Task: estimate the r²SCAN result for H diffusion along the Σ5 (310)[001] symmetric tilt grain boundary in fcc Ir (remark: this method missed its lab check).
Answer: E_segr vs the solute in its ground-state site in bulk Ir (<0 = bound) -0.82 eV

Q: What does GGA-PBEsol give for Pt diffusion along the coincidence interface of Ir(111) with Ti-terminated TiN(111) (matched at 16:13 surface cells, rotated by 13.9°, TiN strained by 0.8% and 0.8%) (remark: the same calculation in r2SCAN missed its lab check; an idealized interface; metastable, as the host can rebuild around the defect)?
A: The E_segr vs the solute in its ground-state site in bulk Ir (<0 = bound) is -0.38 eV.